| Crystal | Symmetry | System | Method | Remark | Result |
|---|---|---|---|---|---|
| diffusion of the interstitial N along the coincidence interface of tetragonal MoSi2(110) with N-terminated wurtzite AlN(000-1) | - | matched at 4:9 surface cells, rotated by 0.1°, AlN strained by -2.8% and -3.1% | RPBE | the same calculation in r2SCAN missed its lab check; an idealized interface | diffusion barrier along [-111] 1.26 eV; in-plane hopping barrier perpendicular to [-111] 1.26 eV; minimum migration barrier over directions, relative to the bulk value 0.39 eV; migration barrier in the easiest direction minus the bulk's, plus the segregation energy -3.04 eV |
| VN | P-6m2 | Cr migration by the vacancy mechanism, on V's site, paired with a vacancy of V | r2SCAN | not checked against measurements; activation energies built on it missed their lab check | barrier to migration parallel to the (001) plane 2.50 eV; Em (3D), upper bound 2.59 eV; highest transition-state energy among the impurity hops, referenced to the ground-state impurity–vacancy complex 2.50 eV |
| HfC | Fm-3m | Rh migration by the interstitial mechanism | optB86b-vdW on r2SCAN geometries | not checked against measurements | barrier to long-range 3D migration 1.56 eV; dissolution energy of Rh at the rate-limiting saddle point (reference: bulk rhodium) 8.89 eV; ΔE (true interstitial − most stable form, on a host atom's site) 1.08 eV; migration barrier for purely interstitial diffusion, without occupying a host lattice site 0.48 eV |
| PtAl2 | Fm-3m | Al migration by the vacancy mechanism, self-diffusion | r2SCAN | not checked against measurements; activation energies built on it missed their lab check | barrier to long-range 3D migration 1.04 eV |
| Ta2AlC | P6_3/mmc, hexagonal | rhenium diffusion via vacancies, on Al's site, paired with a vacancy of Al | optB86b-vdW on r2SCAN geometries | not checked against measurements; activation energies built on it missed their lab check | barrier to migration parallel to the (001) plane 1.34 eV; highest transition-state energy among the impurity hops, referenced to the ground-state impurity–vacancy complex 1.34 eV |
| diffusion of the pair of substitutional Mg and a vacancy on Ni sites in bulk MnP-type NiSi | - | - | r2SCAN | not checked against measurements; a path might leave an antisite behind | activation energy for migration 2.39 eV |
| alpha-Al2O3 | R-3c, rhombohedral | gold diffusing interstitially, path: the lowest for long-range travel, charge +1 | HSE06 | not checked against measurements | migration energy barrier 1.40 eV; migration volume (positive if pressure raises the barrier) -0.3 Å3; rate of change of the diffusion barrier with equibiaxial tensile strain in the (001) plane -21 meV/%; min. dE_m/dε over orientations (uniaxial stress ∥ [100], tensile ε > 0) -88 meV/%; maximum strain derivative of the migration barrier over orientations, uniaxial stress along [100] (tensile strain positive) 110 meV/% |
| IrSi | Pnma, orthorhombic | yttrium diffusion via vacancies, on Ir's site, paired with a vacancy of Ir, axes b < a < c | PBEsol on r2SCAN geometries | not checked against measurements; the whole cell distorts, so it may depend on the cell's size; an upper bound; activation energies built on it missed their lab check | diffusion barrier along [010] 2.49 eV; in-plane (001) migration barrier, upper bound 3.39 eV; Em (3D), upper bound 3.39 eV |
| ZrSiO4 | I41/amd | In migration by the interstitial mechanism, path: the lowest for long-range travel along one line, charge +1 | r2SCAN | not checked against measurements | migration energy barrier 0.18 eV; migration volume (positive if pressure raises the barrier) 0.2 Å3; rate of change of the diffusion barrier with equibiaxial tensile strain in the (001) plane -1 meV/%; strain sensitivity of the diffusion (migration) barrier, ∂Em/∂ε, uniaxial stress along [100], tension positive 0 meV/% |
| WN | Pm-3m | Bi migration by the interstitial mechanism | RPBE on r2SCAN geometries | not checked against measurements; a lower path may be missing | barrier to long-range 3D migration 4.14 eV; dissolution energy of Bi at the rate-limiting saddle point (reference: bulk bismuth) 11.14 eV; migration barrier for purely interstitial diffusion, without occupying a host lattice site 4.25 eV |
| ScAl | Pm-3m | Bi migration by the vacancy mechanism, starting from Bi on Sc's site and a vacancy of Sc, whose lowest pair has Bi moved to Al's site | PBEsol on r2SCAN geometries | not checked against measurements; the whole cell distorts, so it may depend on the cell's size; an upper bound; activation energies built on it missed their lab check | barrier to long-range 3D migration 1.61 eV; highest transition-state energy among the impurity hops, referenced to the ground-state impurity–vacancy complex 1.53 eV |
| MoC | P-6m2 | W migration by the interstitial mechanism | r2SCAN | not checked against measurements | barrier to long-range 3D migration 3.58 eV; dissolution energy of W at the rate-limiting saddle point (reference: bulk tungsten) 12.64 eV; ΔE (true interstitial − most stable form, on a host atom's site) 0.66 eV; migration barrier for purely interstitial diffusion, without occupying a host lattice site 2.93 eV |
| C-type Y2O3 | - | V_O-mediated F_O diffusion, path: the lowest for long-range travel, charge +3 | PBEsol | the pair may not be bound; not checked against measurements | migration energy barrier 1.08 eV |
| HfN | Fm-3m, cubic | calcium diffusion via vacancies, on Hf's site, paired with a vacancy of Hf | r2SCAN | not checked against measurements; activation energies built on it missed their lab check | barrier to long-range 3D migration 4.75 eV; highest transition-state energy among the impurity hops, referenced to the ground-state impurity–vacancy complex 3.68 eV |
| diffusion of the pair of substitutional S and a vacancy on Si sites in bulk C54 TiSi2 | - | - | RPBE+D4 | the same calculation in r2SCAN missed its lab check | activation energy for migration 1.07 eV |
| rock-salt ZrN | Fm-3m | Pt migration by the vacancy mechanism, path: the lowest for long-range travel, on Zr's site, paired with a vacancy of Zr | RPBE | not checked against measurements | migration energy barrier 3.01 eV; migration volume (positive if pressure raises the barrier) 4.1 Å3; rate of change of the diffusion barrier with equibiaxial tensile strain in the (001) plane, lowest value over orientations -131 meV/%; strain derivative of the migration barrier for biaxial strain in the (001) plane (tensile positive), maximum over orientations -72 meV/%; min. dE_m/dε over orientations (uniaxial stress ∥ [100], tensile ε > 0) -57 meV/%; maximum strain derivative of the migration barrier over orientations, uniaxial stress along [100] (tensile strain positive) -8 meV/% |
| TaB2 | P6/mmm | Mn migration by the vacancy mechanism, on Ta's site, paired with a vacancy of Ta | PBEsol on r2SCAN geometries | not checked against measurements; an upper bound; activation energies built on it missed their lab check | barrier to migration parallel to the (001) plane 5.21 eV; Em (3D), upper bound 7.20 eV; highest transition-state energy among the impurity hops, referenced to the ground-state impurity–vacancy complex 2.01 eV |
| WSi2 | I4/mmm, tetragonal | rhodium diffusing interstitially | RPBE on r2SCAN geometries | not checked against measurements | barrier to migration parallel to the (001) plane 3.36 eV; Em (3D), upper bound 3.61 eV |
| ZrSi2 | Cmcm, orthorhombic | indium diffusing interstitially, axes c < a < b | PBEsol on r2SCAN geometries | not checked against measurements | barrier to migration parallel to the (010) plane 1.82 eV; barrier to long-range 3D migration 2.19 eV; dissolution energy of In at the rate-limiting saddle point (reference: bulk indium) 5.61 eV |
| WC | P-6m2 | Sn migration by the vacancy mechanism, on C's site, paired with a vacancy of C | r2SCAN | not checked against measurements; an upper bound; activation energies built on it missed their lab check | barrier to migration parallel to the (001) plane 4.06 eV; Em (3D), upper bound 5.58 eV; highest transition-state energy among the impurity hops, referenced to the ground-state impurity–vacancy complex 3.31 eV |
| Ni3Si | Pm-3m, cubic | calcium diffusion via vacancies, on Ni's site, paired with a vacancy of Ni | r2SCAN | not checked against measurements; activation energies built on it missed their lab check | barrier to long-range 3D migration 2.19 eV; highest transition-state energy among the impurity hops, referenced to the ground-state impurity–vacancy complex 2.19 eV |
| diffusion of the interstitial C along the coincidence interface of RuAl(110) with Ta-terminated WC-type TaN(0001) | - | matched at 6:10 surface cells, rotated by 24.7°, TaN strained by 1.6% and -0.5% | PBEsol | the same calculation in r2SCAN missed its lab check; an idealized interface | diffusion barrier along [001] 1.86 eV; diffusion barrier along [1-10] 1.86 eV; minimum migration barrier over directions, relative to the bulk value 0.13 eV; migration barrier in the easiest direction minus the bulk's, plus the segregation energy -1.16 eV |
| RhAl | Pm-3m | In migration by the vacancy mechanism, on Rh's site, paired with a vacancy of Rh | PBEsol on r2SCAN geometries | not checked against measurements; an upper bound; activation energies built on it missed their lab check | barrier to long-range 3D migration 3.43 eV; highest transition-state energy among the impurity hops, referenced to the ground-state impurity–vacancy complex 1.03 eV |
| TiB2 | P6/mmm, hexagonal | iron diffusing interstitially | r2SCAN | not checked against measurements | barrier to migration parallel to the (001) plane 0.22 eV; barrier to long-range 3D migration 2.07 eV |
| diffusion of the pair of substitutional Cl and a vacancy on Al sites along the coincidence interface of Al3Sc(111) with N-terminated WC-type TaN(0001) | - | matched at 1:4 surface cells, rotated by 0°, TaN strained by -1.6% and -1.6% | RPBE | the same calculation in r2SCAN missed its lab check; an idealized interface; a lower path may exist | diffusion barrier along [10-1] 1.33 eV; diffusion barrier along [-12-1] 1.33 eV; minimum migration barrier over directions, relative to the bulk value -0.09 eV; migration barrier in the easiest direction minus the bulk's, plus the segregation energy -1.16 eV |
| diffusion of the pair of substitutional O and a vacancy on N sites along the Σ5 (001) twist grain boundary in rock-salt TiN | - | - | PBEsol | not checked against measurements | diffusion barrier along [310] 2.49 eV; diffusion barrier along [-130] 2.49 eV; minimum migration barrier over directions, relative to the bulk value -0.87 eV; migration barrier in the easiest direction minus the bulk's, plus the segregation energy -2.63 eV |
| diffusion of the pair of substitutional Cu and a vacancy on Ni sites along the Σ5 (210)[001] symmetric tilt grain boundary in CsCl-type NiAl | - | - | PBEsol | not checked against measurements; a lower path may exist | diffusion barrier along [001] 1.76 eV; diffusion barrier along [1-20] 2.18 eV; minimum migration barrier over directions, relative to the bulk value -0.91 eV; migration barrier in the easiest direction minus the bulk's, plus the segregation energy -1.22 eV |
| AlAs | - | ruthenium diffusing interstitially, path: the lowest for long-range travel, charge 0 | HSE06 | not checked against measurements | migration energy barrier 1.44 eV; migration volume (positive if pressure raises the barrier) 8.5 Å3; rate of change of the diffusion barrier with equibiaxial tensile strain in the (001) plane, lowest value over orientations -66 meV/%; strain derivative of the migration barrier for biaxial strain in the (001) plane (tensile positive), maximum over orientations -23 meV/%; min. dE_m/dε over orientations (uniaxial stress ∥ [110], tensile ε > 0) -34 meV/%; maximum strain derivative of the migration barrier over orientations, uniaxial stress along [110] (tensile strain positive) -5 meV/% |
| diffusion of the pair of substitutional W and a vacancy on Si sites in bulk C11b MoSi2 | - | - | r2SCAN | not checked against measurements | activation energy for migration 1.11 eV |
| Nb2N | P-31m, trigonal | germanium diffusing interstitially | RPBE on r2SCAN geometries | not checked against measurements; a lower, disordered structure isn't counted | barrier to migration parallel to the (001) plane 1.88 eV; barrier to long-range 3D migration 2.72 eV; dissolution energy of Ge at the rate-limiting saddle point (reference: bulk germanium) 6.03 eV; ΔE (true interstitial − most stable form, on a host atom's site) 0.56 eV; migration barrier for purely interstitial diffusion, without occupying a host lattice site 1.32 eV |
| Mo3Al | Pm-3n, cubic | molybdenum vacancy migration, self-diffusion | PBEsol on r2SCAN geometries | not checked against measurements; an upper bound; activation energies built on it missed their lab check | barrier to long-range 3D migration 3.49 eV |
| MoP | P-6m2, hexagonal | potassium diffusion via vacancies, on Mo's site, paired with a vacancy of Mo | RPBE on r2SCAN geometries | not checked against measurements; a structure wasn't relaxed in its final electronic state; an upper bound; activation energies built on it missed their lab check | barrier to migration parallel to the (001) plane 3.72 eV; Em (3D), upper bound 5.13 eV; highest transition-state energy among the impurity hops, referenced to the ground-state impurity–vacancy complex 0.58 eV |